First-principles data

When a surface Al atom (bonded to 6 Ni and 4 Al, and to B of the adsorbate; 0.1 Å above the adsorbate-free surface's top heavy atom) beside intact adsorbed BH3 on clean NiAl(110) (1.08 nm⁻² coverage) is calculated with RPBE ΔSCF on r2SCAN+rVV10 geometries (remark: its lab check passed, but had no case like this; its calibration, in a metal, may not carry over), the core-level Al 2p3/2 binding energy (from the Fermi level, calibrated to one measured line) is 72.67 eV. When a surface Al atom (bonded to 4 O; 2.4 Å below the adsorbate-free surface's top heavy atom) beside reacted SiCl4 (split into Cl2Si (on O) and 2 × Cl (on Al)) on bare amorphous Al2O3 (coverage 0.90 per nm²) is calculated with PBEsol ΔSCF on r2SCAN+rVV10 geometries (remark: its lab check passed, but had no case like this; one small patch, and a learned potential made the glass; its calibration, in a metal, may not carry over; other products may be lower), the core-level Al 2p3/2 binding energy (from the vacuum level of the adsorbate-free surface, calibrated to one measured line) is 80.37 eV. We ran RPBE ΔSCF on r2SCAN+rVV10 geometries on a surface Al atom (bonded to 6 Ru and 4 Al, and to Zr of the adsorbate; level with the adsorbate-free surface's top heavy atom) beside intact adsorbed Zr(NMe2)4 on bare RuAl(110) (coverage 1.00 per nm²) (remark: its lab check passed, but had no case like this; its calibration, in a metal, may not carry over) and found that its core-level Al 2p3/2 binding energy (from the Fermi level, calibrated to one measured line) is 71.91 eV.